LaCmBr3Cl3 (No. 174) (+3% axial strain in the [11-20] direction) was studied in PBEsol, where its largest atomic spin magnetic moment equals 6.729 Bohr magnetons, its strain energy equals 2.054 meV/atom and its uniaxial stress σ (positive in tension) equals 0.857 GPa.
Within r2SCAN, IrZr (No. 123) is found to have a bulk modulus B0 of 205 GPa.